Calculations on Mo(CO)6 adsorbed on a full inhibitor layer of acetic acid (bound by AcOH + NH2* → C2H3O2* + NH3; 4.3 per nm²), less one molecule per cell, on amorphous Si3N4 surface with 4.3 NH2 nm⁻² and 4.3 NH nm⁻² (1.16 nm² cell) with rev-vdW-DF2//r2SCAN+rVV10 (remark: not checked against measurements; one patch of a glass that a learned potential made; the slab has a lower form) yield a molecular E_ads, negative for exothermic adsorption of -0.46 eV.
With PBEsol + Landauer transport, we obtain for P at the [1-10]-tilt Σ11 (113) symmetric grain boundary in fcc Ir (substituting for Ir, 8.16 solute atoms per nm²) (remark: the same calculation in r2SCAN missed its lab check on pure metals' clean boundaries; the solute changed the boundary's structure; may not be converged) an additional specific resistance due to the solute of 0.365 fΩ m², an area-specific resistance of 0.643 fΩ m², an average electron reflection coefficient of 56.9 % and an area-normalized Landauer conductance of 0.8848 ×10¹⁵ S/m².
Calculations on an In atom (bonded to 6 O; 2.58 Å from the defect) at interstitial H (charge +1; as a hydroxyl; nearest metals Zn at 2.3 Å, In at 2.6 Å, Ga at 2.6 Å, Zn at 2.7 Å and In at 3.0 Å) in amorphous InGaZnO4 (cooled at 270 K/ps) with r²SCAN (remark: such values missed their lab check, which had only other elements; a learned potential made the glass; the sign means little, as η is near 1) yield an indium-115 quadrupolar coupling C_Q of -199 MHz and an electric-field-gradient (EFG) asymmetry η of 0.91.
With DD-r2SCAN, we obtain for interstitial H in alpha-Al2O3 [R-3c] (net spin 1 μB at charge 0 and 0 μB at charge -1) (remark: one charge is never the lowest (negative U); such values missed their lab check) an E_em for electron capture at q = 0 (vertical, if radiative) of 1.48 eV, a vertical defect-to-conduction-band transition energy, initial charge -1 of 6.81 eV, an E_em for hole capture at q = -1 (vertical, if radiative) of 3.34 eV and a vertical photoionization energy for hole emission from charge state 0 of 8.67 eV.
Calculations on polar orthorhombic (Pca21) ZrO2 with Nb on 3.12% of the cation sites and N on 1.56% of the anion sites (stress-free, one quasi-random Zr31NbO63N cell, single domain, axis 1 the long one and 3 along the polarization as counted from fluorite) with r²SCAN (remark: not checked against measurements) yield an elastic stiffness constant C11 of 347 GPa, an elastic stiffness constant C22 of 386 GPa, an elastic stiffness constant C33 of 383 GPa, an elastic stiffness constant C23 of 126 GPa, an elastic stiffness constant C13 of 100 GPa and an elastic stiffness constant C12 of 130 GPa.
With PBEsol, we obtain for cation–anion codoped Pca2₁ HfO2 (Gd on 3.12% of cation sites, F on 1.56% of anion sites) (stress-free, one quasi-random Hf31GdO63F cell, uniform polarization reversal with the polar and spacer layers swapping roles) (remark: not checked against measurements) an end-point energy difference of the switching path (final minus initial) at fixed dopant arrangement of 15.8 meV per formula unit and a switched charge density along c divided by two (P_s) of 52.9 μC/cm2.
With PBEsol, we obtain for the band of the O-H stretch of OH bonded to Si (2 modes per cell) on a-SiO2 terminated by OH at an areal density of 4.1 nm⁻² (1.5 nm² cell) (remark: such values missed their lab check in r2SCAN+rVV10; one small patch, and a learned potential made the glass) an intensity-weighted band centre (harmonic) of 3742 1/cm.
With HSE06 (relaxed in HSE06), we obtain for the O-site N dopant in amorphous InGaZnO (In/Ga/Zn = 10/1/1) (at an O site originally bonded to Zn at 2.03 Å, In at 2.13 Å, In at 2.16 Å, In at 2.37 Å) (remark: a learned potential made the glass; not checked against measurements, and a related check on crystals missed; one site in one model) a ΔE for filling V_O with ½N2 (q = 0 → -1, E_F = E_CBM, negative if favorable) of 0.92 eV and a ΔE for filling V_O with ½N2 (q = +2 → -1, E_F = E_CBM, negative if favorable) of 1.38 eV.
Calculations on an O atom (neighbours In at 2.05 Å (which has 4 O), In at 2.16 Å (6 O), In at 2.38 Å (6 O), In at 2.41 Å (6 O); 1.82 Å from the defect) at an O vacancy (charge +2; the missing O was bonded to 3 In; nearest metals In at 2.2 Å, In at 2.4 Å, In at 2.6 Å, In at 3.2 Å and Zn at 3.3 Å) in amorphous In-Zn mixed oxide with a molar In-to-Zn ratio of 2:1 with r2SCAN ΔSCF (remark: not checked against measurements; a learned potential made the glass; without the cell's charged background, about 0.2 eV higher per unit of positive charge) yield an O 1s core-level shift (CLS) from the mean O binding energy in the pristine film of 0.46 eV.
With LAK on r2SCAN geometries, we obtain for a Zn atom (neighbours O at 1.93, 1.97 and 2.20 Å; H at 1.59 Å; nearest metal Zn at 2.78 Å; 1.59 Å from the defect) at an O vacancy holding one H (charge -1; as H on metal; the missing O was bonded to 2 In and 1 Zn; nearest metals In at 1.6 Å, In at 1.8 Å, Zn at 2.3 Å, In at 3.2 Å and In at 3.3 Å) in amorphous In-Zn mixed oxide with a molar In-to-Zn ratio of 1:1 (remark: such values missed their lab check; a learned potential made the glass; the structure isn't a minimum in HSE06; it may ionize in a larger cell; metals trap two of the electrons, and in HSE06 such forms are almost never as stable as charge +1) a ⁶⁷Zn quadrupolar coupling constant C_Q of 34.0 MHz and an electric-field-gradient (EFG) asymmetry η of 0.48.
Calculations on HfI4 adsorbed on a full inhibitor layer of trimethoxy(propyl)silane (bound by Si(nPr)(OMe)3 + H* → SiC5H13O2* + CH4O; 2.5 per nm²) on a-HfO2 with an OH site density of 6.7 sites/nm² (1.19 nm² cell, gas at 10 Pa) with transition-state theory on ωB97M-V//r2SCAN+rVV10 (remark: not checked against measurements; one patch of a glass that a learned potential made; with estimated vibrations) yield a log10 of the fractional coverage of physisorbed or chemisorbed intact molecules in equilibrium with the gas at 250 °C, not counting reactions of -8.6.
Calculations on a surface Al atom (bonded to F and 3 N; 1.6 Å below the surface's top heavy atom; one of 6 alike) of AlN(10-10), with one F on each top Al and one H on each top N with PBEsol ΔSCF on r2SCAN+rVV10 geometries (remark: its lab check passed, but had no case like this) yield a XPS chemical shift of Al 2p3/2 from the substrate component of 0.27 eV.
Calculations on the etch step (*Ge)2(*GeF)SiF + HF(g) → (*Ge)(*GeF)SiF2 + *GeH (HF breaking the Si-Ge back bond) on Si0.5Ge0.5(100)(2×1) with two F per dimer (one on each atom) (at the Si that starts bonded to F at 1.59, Ge at 2.38, Ge at 2.38 and Ge at 2.46 Å, whose 2.38 Å bond breaks, 1.22 nm² cell) with HSE06-D3(BJ)//r2SCAN+rVV10 with a ωB97M-V cluster correction (remark: r2SCAN+rVV10 missed its lab check on barriers; one random arrangement of the alloy) yield a barrier height ΔE‡ above the adsorbed pre-reaction complex of 1.70 eV, an E(TS) − E(separated reactants) of 1.18 eV and an E_a (reverse) of 1.91 eV.
With ωB97M-V/SMD//B3LYP-D4, we obtain for aqueous-phase silicon–nitrogen bond hydrolysis assisted by H3PO4 in silicon nitride modeled as the Si(OH)3-NHSi(OH)3 cluster (3 further explicit waters, etchant at 1 mol/L, associative path) (remark: this method missed its lab check; ωB97M-V's Si-N barriers are far below those from measured etch rates) a ΔG‡(25 °C, largest rise from reactants or any earlier minimum) of 45.1 kJ/mol, a log10 of the Eyring rate constant per bond (s⁻¹) at 25 °C and 1 M etchant of 4.9 and a log_10 of the per-bond second-order Eyring rate constant (M⁻¹ s⁻¹) at 25 °C in the dilute limit of 4.9.
Calculations on an arsenic substitutional on silicon (As_Si) in 3C-SiC (charge +1, no free-carrier scattering, 1e20 defects/cm³) with r2SCAN + T-matrix and Boltzmann transport (remark: this method missed its lab check on dopants that give free carriers; the defect's scattering is probably a little low; may not be converged in the phonon mesh) yield a κ_L (300 K, defect IFC perturbation only) of 489 W/mK.
With B3LYP-D4/C-PCM with no outer waters, we obtain for aqueous [FeF(OH)(H2O)4]⁺ (octahedral, sextet) a maximum harmonic frequency ω_max of 3824 1/cm.
Calculations on gaseous W(SiMe3)F5 with PBE0-D3(BJ) yield a W-Si internuclear separation (center-ligand) of 2.618 Å, a smallest W-F interatomic distance, central atom to ligand of 1.844 Å, a longest center-to-ligand W-F distance of 1.870 Å, an intrinsic atomic orbital partial charge on the central tungsten of 2.06 e and a Bader charge of the central W atom of 2.59 e.
With PBEsol, we obtain for the band of the wag of NH2 bonded to Si (mixed with the Si-N stretch of NH2 bonded to Si; 3 modes per cell) at the reacting site before the step N-H* + SiMe3(NMe2) → N-SiMe3* + HNMe2 on dimerized Si(100)-(2×1) slab with one Si–NH2 and one Si–H bond per dimer (all Si–NH2 on the same side of the row) (1.2 nm² cell) (remark: not checked against measurements; less sure, as it couples to atoms that were held; rough, from few k-points) an absolute IR intensity A per cell (E ∥ surface, both directions summed) of 600 km/mol.
With ωB97M-V/SMD//B3LYP-D4, we obtain for the third intermediate in the aqueous cleavage of the Si-N bond of Si(NH2)(OH)2-NHSiH3 (a cluster model of silicon nitride) by OH⁻ (3 further explicit waters, etchant at 1 mol/L, associative path; at this point: adduct) a Si-N Wiberg bond order (bond to the leaving group) of 0.72, a charge of the central Si in Knizia's intrinsic atomic orbital scheme of 1.78 e and an IAO-derived partial atomic charge on the N being displaced of -1.19 e.
With r²SCAN, we obtain for Lu-doped monoclinic Hf0.5Zr0.5O2 (P21/c) with Lu on 18.8% of cation sites and charge-compensating vacancies on 4.69% of O sites (stress-free, one quasi-random Hf13Zr13Lu6O61 cell) (remark: not checked against measurements; the monoclinic phase is strongly distorted) a smallest of the three pseudocubic lattice parameters of 5.190 Å, a b_pc (a_pc ≤ b_pc ≤ c_pc) of 5.195 Å and a largest pseudocubic lattice parameter of 5.334 Å.
Calculations on one Bi atom on a free-standing trigonal-prismatic (1H) WSe2 monolayer missing two adjacent Se atoms from its upper face (at the transition state for passing through) with r2SCAN+rVV10 yield a deformation energy of the sheet of 7.07 eV.
Calculations on a Cl atom (in Cl4W; bonded to W, and to Ni of the surface; one of 2 alike) of reacted WCl6 (split into Cl4W (on Ni and Si) and 2 × Cl (on Si)) on pristine (010) facet of Pnma NiSi (smallest lattice constant b) (coverage 0.89 per nm²) with r2SCAN ΔSCF on r2SCAN+rVV10 geometries (remark: its lab check passed, but had no case like this; the thin slab distorts; the surface is metastable, as it has a lower form; other products may be lower) yield a binding energy of the Cl 2p3/2 photoemission line (zero at the Fermi level, calibrated using one measured line) of 198.39 eV.
With HSE06, we obtain for wurtzite AlN alloyed with Cr at 4.17% of the cation sites (stress-free, one quasi-random Al46Cr2N48 cell, single domain) (remark: the same calculation in r2SCAN+rVV10 missed its lab check) a piezoelectric charge constant d33 of 6.3 pm/V, a piezoelectric charge constant d31 of -2.5 pm/V, a piezoelectric charge constant d15 of -2.3 pm/V and a d33,f (clamped film, along c) of 4.65 pm/V.
With optB88-vdW//r2SCAN+rVV10, we obtain for the reaction RuO4 → RuO3* + O* at a full inhibitor layer of acetylacetone (enol) (bound by Hacac → C5H7O2* + ½ H2; 3.4 per nm²), less one molecule per cell, on bare TiN(100) (1.78 nm² cell) (remark: not checked against measurements; its electronic state is in doubt; other bonds change too) a reaction energy from the separated reactants to the adsorbed products of -6.61 eV.